DFT results

Calculations on a Zn atom (bonded to 4 O; 2.09 Å from the defect) at an O vacancy (charge +2; the missing O was bonded to 1 Ga and 2 Zn; nearest metals Zn at 2.1 Å, Zn at 2.3 Å, Ga at 2.9 Å, Zn at 3.1 Å and Zn at 3.2 Å) in amorphous InGaZnO_x (In/Ga/Zn molar ratio 1/1/4) with DFT (r2SCAN) (remark: not checked against measurements; a learned potential made the glass; without the cell's charged background, about 0.2 eV higher per unit of positive charge; with the core hole its sign may differ) yield an initial-state Zn 1s core-level binding energy shift relative to the Zn average in the defect-free film of 0.35 eV and an initial-state Zn 1s core-level binding energy shift relative to the same atom in the defect-free structure of 0.43 eV.
With DFT (r2SCAN), we obtain for a Zn atom (bonded to 4 O; 3.30 Å from the defect) at interstitial H (charge +1; as a hydroxyl; nearest metals Zn at 2.4 Å, Zn at 2.5 Å, Zn at 2.6 Å, In at 2.7 Å and Zn at 3.0 Å) in indium zinc oxide (amorphous, 1 In per 2 Zn) (remark: not checked against measurements; a learned potential made the glass; without the cell's charged background, about 0.2 eV higher per unit of positive charge; with the core hole its sign may differ) an initial-state Zn 1s core-level binding energy shift relative to the Zn average in the defect-free film of -0.40 eV and an initial-state Zn 1s core-level binding energy shift relative to the same atom in the defect-free structure of 0.04 eV.
With DFT (r2SCAN), we obtain for a Zn atom (neighbours O at 1.90, 1.92 and 1.92 Å; nearest metal Zn at 3.12 Å; 2.57 Å from the defect) at an O vacancy (charge +2; the missing O was bonded to 1 Ga and 3 Zn; nearest metals Zn at 2.0 Å, Zn at 2.4 Å, Zn at 2.6 Å, Ga at 2.6 Å and Zn at 3.0 Å) in gallium zinc oxide (amorphous, 1 Ga per 5 Zn) (remark: not checked against measurements; a learned potential made the glass; without the cell's charged background, about 0.2 eV higher per unit of positive charge; with the core hole its sign may differ) an initial-state Zn 1s core-level binding energy shift relative to the Zn average in the defect-free film of 0.83 eV and an initial-state Zn 1s core-level binding energy shift relative to the same atom in the defect-free structure of 0.66 eV.
Calculations on a Zn atom (bonded to 4 O; 3.80 Å from the defect) at interstitial H (charge +1; as a hydroxyl; nearest metals Zn at 2.3 Å, Zn at 2.4 Å, Zn at 2.5 Å, Zn at 2.8 Å and In at 3.3 Å) in indium zinc oxide (amorphous, 1 In per 3 Zn) with DFT (r2SCAN) (remark: not checked against measurements; a learned potential made the glass; includes a lasting rearrangement of the glass; without the cell's charged background, about 0.2 eV higher per unit of positive charge; with the core hole its sign may differ) yield an initial-state Zn 1s core-level binding energy shift relative to the Zn average in the defect-free film of -0.36 eV and an initial-state Zn 1s core-level binding energy shift relative to the same atom in the defect-free structure of -0.15 eV.
With DFT (r2SCAN), we obtain for a Zn atom (bonded to 5 O; to 4 O without the defect; 3.75 Å from the defect) at interstitial H (charge -1; as H on metal; nearest metals Zn at 1.7 Å, Zn at 1.7 Å, Zn at 1.7 Å, Zn at 3.3 Å and Zn at 3.4 Å) in indium zinc oxide (amorphous, 1 In per 5 Zn) (remark: not checked against measurements; a learned potential made the glass; usually not the lowest form at this charge; without the cell's charged background, about 0.2 eV higher per unit of positive charge; with the core hole its sign may differ) an initial-state Zn 1s core-level binding energy shift relative to the Zn average in the defect-free film of -0.25 eV and an initial-state Zn 1s core-level binding energy shift relative to the same atom in the defect-free structure of -0.18 eV.
Calculations on a Zn atom (bonded to 4 O; 2.40 Å from the defect) at interstitial H (charge +1; as a hydroxyl; nearest metals Zn at 2.3 Å, Zn at 2.4 Å, Zn at 2.6 Å, In at 2.8 Å and Zn at 3.0 Å) in amorphous InGaZnO_x (In/Ga/Zn molar ratio 5/1/3) with DFT (r2SCAN) (remark: not checked against measurements; a learned potential made the glass; without the cell's charged background, about 0.2 eV higher per unit of positive charge; with the core hole its sign may differ) yield an initial-state Zn 1s core-level binding energy shift relative to the Zn average in the defect-free film of -0.03 eV and an initial-state Zn 1s core-level binding energy shift relative to the same atom in the defect-free structure of 0.38 eV.
With DFT (r2SCAN), we obtain for a Zn atom (bonded to 4 O; 2.11 Å from the defect) at an O vacancy (charge +2; the missing O was bonded to 4 Zn; nearest metals Zn at 2.1 Å, Zn at 2.6 Å, Zn at 2.8 Å, Zn at 2.9 Å and Ga at 3.5 Å) in amorphous InGaZnO_x (In/Ga/Zn molar ratio 1/3/6) (remark: not checked against measurements; a learned potential made the glass; without the cell's charged background, about 0.2 eV higher per unit of positive charge; with the core hole its sign may differ) an initial-state Zn 1s core-level binding energy shift relative to the Zn average in the defect-free film of 0.78 eV and an initial-state Zn 1s core-level binding energy shift relative to the same atom in the defect-free structure of 0.95 eV.
Calculations on a Zn atom (bonded to 4 O; 3.50 Å from the defect) at interstitial H (charge -1; as H on metal; nearest metals Zn at 1.6 Å, Zn at 1.7 Å, In at 3.3 Å, Zn at 3.5 Å and In at 3.6 Å) in amorphous In-Zn oxide (In:Zn = 1:1) with DFT (r2SCAN) (remark: not checked against measurements; a learned potential made the glass; usually not the lowest form at this charge; without the cell's charged background, about 0.2 eV higher per unit of positive charge; with the core hole its sign may differ) yield an initial-state Zn 1s core-level binding energy shift relative to the Zn average in the defect-free film of -0.12 eV and an initial-state Zn 1s core-level binding energy shift relative to the same atom in the defect-free structure of -0.17 eV.
Calculations on a Zn atom (bonded to 4 O; 2.59 Å from the defect) at an O vacancy (charge 0; the missing O was bonded to 3 Ga; nearest metals Ga at 1.6 Å, Ga at 2.5 Å, Zn at 2.6 Å, Ga at 2.6 Å and Ga at 3.3 Å) in amorphous InGaZnO_x (In/Ga/Zn molar ratio 1/3/2) with DFT (r2SCAN) (remark: not checked against measurements; a learned potential made the glass; with the core hole its sign may differ) yield an initial-state Zn 1s core-level binding energy shift relative to the Zn average in the defect-free film of -0.02 eV and an initial-state Zn 1s core-level binding energy shift relative to the same atom in the defect-free structure of 0.39 eV.
With DFT (r2SCAN), we obtain for a Zn atom (neighbours O at 1.94, 2.01 and 2.05 Å; H at 1.64 Å; nearest metal In at 3.10 Å; 1.64 Å from the defect) at an O vacancy with one H 4.0 Å away (charge -1; as H on metal; the missing O was bonded to 2 In and 2 Zn; the metals nearest to the vacant site are Ga at 1.6 Å, In at 1.6 Å, Zn at 2.1 Å, Ga at 3.2 Å and Zn at 3.4 Å) in amorphous InGaZnO_x (In/Ga/Zn molar ratio 3/1/1) (remark: not checked against measurements; a learned potential made the glass; it may ionize in a larger cell; metals trap two of the electrons, and in HSE06 such forms are almost never as stable as charge +1; without the cell's charged background, about 0.2 eV higher per unit of positive charge; with the core hole its sign may differ) an initial-state Zn 1s core-level binding energy shift relative to the Zn average in the defect-free film of 0.17 eV and an initial-state Zn 1s core-level binding energy shift relative to the same atom in the defect-free structure of 0.33 eV.
Calculations on a Zn atom (bonded to 3 O; to 4 O without the defect; 2.93 Å from the defect) at an O vacancy (charge +2; the missing O was bonded to 1 Ga and 2 Zn; nearest metals Ga at 2.3 Å, Zn at 2.4 Å, Zn at 2.9 Å, Ga at 2.9 Å and Ga at 3.1 Å) in amorphous Ga-Zn oxide (Ga:Zn = 1:1) with DFT (r2SCAN) (remark: not checked against measurements; a learned potential made the glass; without the cell's charged background, about 0.2 eV higher per unit of positive charge; with the core hole its sign may differ) yield an initial-state Zn 1s core-level binding energy shift relative to the Zn average in the defect-free film of 1.16 eV and an initial-state Zn 1s core-level binding energy shift relative to the same atom in the defect-free structure of 0.91 eV.
With DFT (r2SCAN), we obtain for a Zn atom (bonded to 5 O; 3.56 Å from the defect) at interstitial H (charge +1; as a hydroxyl; nearest metals Ga at 2.5 Å, In at 2.6 Å, In at 2.8 Å, In at 3.1 Å and In at 3.3 Å) in amorphous InGaZnO_x (In/Ga/Zn molar ratio 3/2/1) (remark: not checked against measurements; a learned potential made the glass; without the cell's charged background, about 0.2 eV higher per unit of positive charge; with the core hole its sign may differ) an initial-state Zn 1s core-level binding energy shift relative to the Zn average in the defect-free film of -0.04 eV and an initial-state Zn 1s core-level binding energy shift relative to the same atom in the defect-free structure of 0.01 eV.
Calculations on a Zn atom (with a share of the trapped electrons; neighbours O at 2.00, 2.24 and 2.26 Å; H at 1.67 Å; nearest metal Zn at 2.46 Å; 1.67 Å from the defect) at an O vacancy with one H 2.7 Å away (charge -1; as H on metal; the missing O was bonded to 1 In and 3 Zn; the metals nearest to the vacant site are Zn at 1.6 Å, Zn at 1.8 Å, In at 2.0 Å, Zn at 2.2 Å and Zn at 3.1 Å) in amorphous InGaZnO_x (In/Ga/Zn molar ratio 5/1/6) with DFT (r2SCAN) (remark: not checked against measurements; a learned potential made the glass; it may ionize in a larger cell; metals trap two of the electrons, and in HSE06 such forms are almost never as stable as charge +1; without the cell's charged background, about 0.2 eV higher per unit of positive charge; with the core hole its sign may differ) yield an initial-state Zn 1s core-level binding energy shift relative to the Zn average in the defect-free film of 0.70 eV and an initial-state Zn 1s core-level binding energy shift relative to the same atom in the defect-free structure of 1.04 eV.
Calculations on a Zn atom (bonded to 3 O; to 4 O without the defect; 2.37 Å from the defect) at an O vacancy (charge +2; the missing O was bonded to 1 Ga and 3 Zn; nearest metals Ga at 2.1 Å, Zn at 2.4 Å, Zn at 2.4 Å, Zn at 2.6 Å and Zn at 3.3 Å) in gallium zinc oxide (amorphous, 1 Ga per 2 Zn) with DFT (r2SCAN) (remark: not checked against measurements; a learned potential made the glass; includes a lasting rearrangement of the glass; without the cell's charged background, about 0.2 eV higher per unit of positive charge; with the core hole its sign may differ) yield an initial-state Zn 1s core-level binding energy shift relative to the Zn average in the defect-free film of 0.31 eV and an initial-state Zn 1s core-level binding energy shift relative to the same atom in the defect-free structure of 0.45 eV.
With DFT (r2SCAN), we obtain for a Zn atom (bonded to 4 O; 3.91 Å from the defect) at interstitial H (charge -1; as H on metal; nearest metals Zn at 1.6 Å, In at 1.9 Å, In at 3.1 Å, In at 3.3 Å and Zn at 3.5 Å) in amorphous In-Ga-Zn oxide (In:Ga:Zn = 2:1:3) (remark: not checked against measurements; a learned potential made the glass; usually not the lowest form at this charge; without the cell's charged background, about 0.2 eV higher per unit of positive charge; with the core hole its sign may differ) an initial-state Zn 1s core-level binding energy shift relative to the Zn average in the defect-free film of -0.18 eV and an initial-state Zn 1s core-level binding energy shift relative to the same atom in the defect-free structure of -0.05 eV.
Calculations on a Zn atom (neighbours O at 2.00, 2.03, 2.10 and 2.13 Å; H at 1.91 Å; nearest metal In at 2.97 Å; 1.91 Å from the defect) at interstitial H (charge -1; as H on metal; nearest metals Zn at 1.9 Å, In at 2.0 Å, Zn at 2.1 Å, Zn at 2.8 Å and In at 3.3 Å) in amorphous In-Zn oxide (In:Zn = 2:1) with DFT (r2SCAN) (remark: not checked against measurements; a learned potential made the glass; usually not the lowest form at this charge; without the cell's charged background, about 0.2 eV higher per unit of positive charge; with the core hole its sign may differ) yield an initial-state Zn 1s core-level binding energy shift relative to the Zn average in the defect-free film of 0.04 eV and an initial-state Zn 1s core-level binding energy shift relative to the same atom in the defect-free structure of -0.21 eV.
Calculations on a Zn atom (bonded to 3 O; to 4 O without the defect; 2.55 Å from the defect) at an O vacancy (charge +2; the missing O was bonded to 1 In, 1 Ga and 1 Zn; nearest metals Ga at 2.4 Å, Zn at 2.6 Å, In at 2.6 Å, Ga at 2.8 Å and Ga at 2.9 Å) in amorphous In-Ga-Zn oxide (In:Ga:Zn = 1:4:1) with DFT (r2SCAN) (remark: not checked against measurements; a learned potential made the glass; without the cell's charged background, about 0.2 eV higher per unit of positive charge; with the core hole its sign may differ) yield an initial-state Zn 1s core-level binding energy shift relative to the Zn average in the defect-free film of 0.46 eV and an initial-state Zn 1s core-level binding energy shift relative to the same atom in the defect-free structure of 0.96 eV.
Calculations on a Zn atom (bonded to 4 O; to 5 O without the defect; 3.56 Å from the defect) at an O vacancy holding one H (charge -1; as H on metal; the missing O was bonded to 2 In and 1 Ga; nearest metals In at 2.0 Å, In at 2.1 Å, Ga at 2.1 Å, Zn at 2.7 Å and Zn at 3.2 Å) in amorphous InGaZnO_x (In/Ga/Zn molar ratio 2/1/1) with DFT (r2SCAN) (remark: not checked against measurements; a learned potential made the glass; it may ionize in a larger cell; metals trap two of the electrons, and in HSE06 such forms are almost never as stable as charge +1; without the cell's charged background, about 0.2 eV higher per unit of positive charge; with the core hole its sign may differ) yield an initial-state Zn 1s core-level binding energy shift relative to the Zn average in the defect-free film of 0.03 eV and an initial-state Zn 1s core-level binding energy shift relative to the same atom in the defect-free structure of 0.07 eV.
With DFT (r2SCAN), we obtain for a Zn atom (bonded to 5 O; 3.29 Å from the defect) at an O vacancy holding two H (charge +2; as one H on metal and a hydroxyl; the missing O was bonded to 3 In and 1 Zn; nearest metals Zn at 1.9 Å, In at 2.1 Å, In at 2.2 Å, Ga at 3.7 Å and In at 3.8 Å) in amorphous InGaZnO_x (In/Ga/Zn molar ratio 2/1/2) (remark: not checked against measurements; a learned potential made the glass; without the cell's charged background, about 0.2 eV higher per unit of positive charge; with the core hole its sign may differ) an initial-state Zn 1s core-level binding energy shift relative to the Zn average in the defect-free film of -0.18 eV and an initial-state Zn 1s core-level binding energy shift relative to the same atom in the defect-free structure of 0.09 eV.
Calculations on a Zn atom (bonded to 4 O; to 3 O without the defect; 2.48 Å from the defect) at interstitial H (charge -1; as a hydroxyl; nearest metals Zn at 2.4 Å, Zn at 2.5 Å, Zn at 2.5 Å, Ga at 2.5 Å and Zn at 2.9 Å) in amorphous In-Ga-Zn oxide (In:Ga:Zn = 1:1:2) with DFT (r2SCAN) (remark: not checked against measurements; a learned potential made the glass; it may ionize in a larger cell; metals trap two of the electrons, and in HSE06 such forms are almost never as stable as charge +1; without the cell's charged background, about 0.2 eV higher per unit of positive charge; with the core hole its sign may differ) yield an initial-state Zn 1s core-level binding energy shift relative to the Zn average in the defect-free film of 0.07 eV and an initial-state Zn 1s core-level binding energy shift relative to the same atom in the defect-free structure of -0.49 eV.
Calculations on a Zn atom (bonded to 4 O; to 5 O without the defect; 3.13 Å from the defect) at an O vacancy holding one H (charge +1; as H on metal; the missing O was bonded to 3 Ga; nearest metals Ga at 1.8 Å, Ga at 2.3 Å, Ga at 3.1 Å, Zn at 3.1 Å and Ga at 3.5 Å) in amorphous Ga-Zn oxide (Ga:Zn = 5:1) with DFT (r2SCAN) (remark: not checked against measurements; a learned potential made the glass; without the cell's charged background, about 0.2 eV higher per unit of positive charge; with the core hole its sign may differ) yield an initial-state Zn 1s core-level binding energy shift relative to the Zn average in the defect-free film of 0.08 eV and an initial-state Zn 1s core-level binding energy shift relative to the same atom in the defect-free structure of 0.17 eV.
With DFT (r2SCAN), we obtain for a Zn atom (bonded to 5 O; 3.63 Å from the defect) at interstitial H (charge +1; as a hydroxyl; nearest metals Ga at 2.6 Å, Zn at 2.6 Å, In at 2.7 Å, In at 2.7 Å and In at 2.7 Å) in amorphous In-Ga-Zn oxide (In:Ga:Zn = 2:3:1) (remark: not checked against measurements; a learned potential made the glass; the structure isn't a minimum in HSE06; includes a lasting rearrangement of the glass; without the cell's charged background, about 0.2 eV higher per unit of positive charge; with the core hole its sign may differ) an initial-state Zn 1s core-level binding energy shift relative to the Zn average in the defect-free film of -0.09 eV and an initial-state Zn 1s core-level binding energy shift relative to the same atom in the defect-free structure of 0.21 eV.